First-principles data

Calculations on half-Heusler HoAuSn with HSE06 (remark: 4f levels left out) yield a calculated bandgap of 0.2 eV.